{"formula": "Cs3Bi3O8 (cesium bismuth oxide)", "sg": "P-3m1", "xc": "r2SCAN+D3", "net magnetization [μB per atom]": 0.00}
{"formula": "BeB2C2", "sg": "P-4n2", "xc": "r²SCAN", "net magnetization [μB per atom]": 0.00}
{"formula": "K3HoO3 (potassium holmium oxide)", "sg": "C2/m", "xc": "r²SCAN", "remark": "4f moments left out", "net magnetization [μB per atom]": 0.00}
{"formula": "VTi3C2N2", "sg": "R-3m", "xc": "r²SCAN", "net magnetization [μB per atom]": 0.00}
{"formula": "KTi2Cl6 (potassium titanium chloride)", "sg": "P-31m", "xc": "rev-vdW-DF2", "remark": "the magnetic order is undecided", "net magnetization [μB per atom]": 0.33}
{"formula": "Cs2CaSnTe4", "sg": "I-42m", "xc": "r2SCAN+rVV10", "net magnetization [μB per atom]": 0.00}
{"formula": "Sr2BiUTe2 (strontium bismuth uranium telluride)", "sg": "C2/m", "xc": "PBE", "net magnetization [μB per atom]": 0.50}
{"formula": "TiMo2B2 (titanium molybdenum boride)", "sg": "P4/mbm", "xc": "r²SCAN", "net magnetization [μB per atom]": 0.00}
{"formula": "K4Mn3Br12 (potassium manganese bromide)", "sg": "I4/m", "xc": "r²SCAN", "net magnetization [μB per atom]": 0.00}
{"formula": "Pb2ZnWO6", "sg": "Pnma", "xc": "r2SCANh", "net magnetization [μB per atom]": 0.00}
{"formula": "CsRb2P (cesium rubidium phosphide)", "sg": "P63/mmc", "xc": "r2SCAN+rVV10", "net magnetization [μB per atom]": 0.00}
{"formula": "Ba3MnSe5 (barium manganese selenide)", "sg": "I4/mcm", "xc": "r2SCAN+rVV10", "net magnetization [μB per atom]": 0.00}
{"formula": "KNa(BH4)2", "sg": "R-3m", "xc": "r²SCAN", "net magnetization [μB per atom]": 0.00}
{"formula": "TaOCl2", "sg": "C2/m", "xc": "vdW-DF3-opt2", "net magnetization [μB per atom]": 0.00}
{"formula": "MgNi2 intermetallic", "sg": "P63/mmc", "xc": "r²SCAN", "net magnetization [μB per atom]": 0.24}
{"formula": "ScWO4 (scandium tungsten oxide)", "sg": "C2/m", "xc": "r²SCAN", "net magnetization [μB per atom]": 0.00}
{"formula": "CuBiSCl2", "sg": "Cmcm", "xc": "vdW-DF3-opt2", "net magnetization [μB per atom]": 0.00}
{"formula": "FeOF", "sg": "P4/mbm", "xc": "r2SCAN+U", "net magnetization [μB per atom]": 0.00}
{"formula": "LiK2BO3", "sg": "C2", "xc": "r²SCAN", "net magnetization [μB per atom]": 0.00}
{"formula": "BaPbF6 (barium lead fluoride)", "sg": "R-3m", "xc": "HSE06", "net magnetization [μB per atom]": 0.00}
{"formula": "Li2Co2S3O12", "sg": "I222", "xc": "r2SCAN+U", "net magnetization [μB per atom]": 0.00}
{"formula": "BaZrB2O6", "sg": "P63/m", "xc": "r2SCAN+rVV10", "net magnetization [μB per atom]": 0.00}
{"formula": "Au2ICl", "sg": "Cmm2", "xc": "r2SCAN+rVV10", "net magnetization [μB per atom]": 0.00}
{"formula": "K2TeI6", "sg": "P42/m", "xc": "r2SCAN+rVV10", "net magnetization [μB per atom]": 0.00}
{"formula": "AlTaO4 (aluminum tantalum oxide)", "sg": "F-43m", "xc": "HSE06", "net magnetization [μB per atom]": 0.00}
{"formula": "MnBF5", "sg": "P-1", "xc": "r2SCAN+U", "net magnetization [μB per atom]": 0.00}
{"formula": "LuBi(PO4)2", "sg": "I-4m2", "xc": "r2SCAN+rVV10", "net magnetization [μB per atom]": 0.00}
{"formula": "LuFe4Hf3O12 (lutetium iron hafnium oxide)", "sg": "P21/m", "xc": "r2SCAN+U", "net magnetization [μB per atom]": 0.00}
{"formula": "Mg2TaN3 (magnesium tantalum nitride)", "sg": "P31", "xc": "r²SCAN", "net magnetization [μB per atom]": 0.00}
{"formula": "Li3Al", "sg": "P63/mmc", "xc": "PBE", "net magnetization [μB per atom]": 0.00}
{"formula": "CaZr2N2 (calcium zirconium nitride)", "sg": "P-3m1", "xc": "r²SCAN", "net magnetization [μB per atom]": 0.15}
{"formula": "SbTeBr", "sg": "P3m1", "xc": "r2SCAN+rVV10", "net magnetization [μB per atom]": 0.00}